## gas-phase dissociative ionization e⁻ + BMe2(CH2SiMe3) → BMe2⁺ + CH2SiMe3 + 2 e⁻
B2GP-PLYP-D3(BJ)//ωB97X-D3(BJ) results
remark: not checked against measurements
thermodynamic threshold energy at 0 K: 10.42 eV

## gas-phase ion-pair formation e⁻ + NbF5(OMe2) → NbF4(OMe2)⁺ + F⁻ + e⁻
PBE0-D3(BJ)//ωB97X-D3(BJ) results
remark: not checked against measurements
thermodynamic threshold energy at 0 K: 9.00 eV

## the gas-phase dissociative ionization e⁻ + YH(NMe2)2 → YH(NMe2)⁺ + NMe2 + 2 e⁻
B2GP-PLYP-D3(BJ)//ωB97X-D3(BJ) results
remark: not checked against measurements
thermodynamic threshold energy at 0 K: 9.31 eV

## the gas-phase dissociative ionization e⁻ + SbCl2(NHtBu) → SbCl(NHtBu) + Cl⁺ + 2 e⁻
CCSD(T)//ωB97X-D3(BJ) results
remark: not checked against measurements
thermodynamic threshold energy at 0 K: 16.39 eV

## gas-phase dissociative ionization e⁻ + Co(CO)(NO)(CNMe) → Co(CO)(NO) + CNMe⁺ + 2 e⁻, CNMe: methyl isocyanide
CCSD(T)//ωB97X-D3(BJ) results
remark: not checked against measurements; some of this molecule's thresholds have a large triples correction
thermodynamic threshold energy at 0 K: 13.12 eV

## the gas-phase dissociative ionization e⁻ + ZnCl(NC4H8) → ZnCl⁺ + NC4H8 + 2 e⁻, ligand: pyrrolidino
CCSD(T)//ωB97X-D3(BJ) results
remark: not checked against measurements
thermodynamic threshold energy at 0 K: 11.95 eV

## gas-phase dissociative ionization e⁻ + NiF(iPr-amd) → Ni(iPr-amd)⁺ + F + 2 e⁻, iPr-amd: N,N'-diisopropylacetamidinato
ωB97M-V//ωB97X-D3(BJ) results
remark: not checked against measurements
thermodynamic threshold energy at 0 K: 11.32 eV

## gas-phase dissociative ionization e⁻ + BMe2(Me-amd) → BMe2 + Me-amd⁺ (rearranged) + 2 e⁻, Me-amd: N,N'-dimethylacetamidinato
PBE0-D3(BJ)//ωB97X-D3(BJ) results
remark: not checked against measurements
thermodynamic threshold energy at 0 K: 13.22 eV

## gas-phase dissociative electron attachment e⁻ + ZrCl2(OiPr) → ZrCl2 + OiPr⁻
CCSD(T)//ωB97X-D3(BJ) results
remark: not checked against measurements
thermodynamic threshold energy at 0 K: 3.71 eV

## gas-phase dissociative attachment (e + WOCl4(AsH3) → AsH3 + WOCl4⁻)
CCSD(T)//ωB97X-D3(BJ) results
remark: not checked against measurements; some of this molecule's thresholds have a large triples correction
thermodynamic threshold energy at 0 K: -3.39 eV

## gas-phase dissociative electron attachment e⁻ + Cr(C2Me2)(CO)4 → Cr(C2Me2)(CO)3⁻ + CO, C2Me2: 2-butyne
r2SCAN-D4//ωB97X-D3(BJ) results
remark: not checked against measurements; the double hybrid and the other functionals disagree
thermodynamic threshold energy at 0 K: -0.04 eV

## gas-phase dissociative electron attachment e⁻ + BCl3(PMe3) → BCl3⁻ + PMe3
CCSD(T)//ωB97X-D3(BJ) results
remark: not checked against measurements
thermodynamic threshold energy at 0 K: 0.77 eV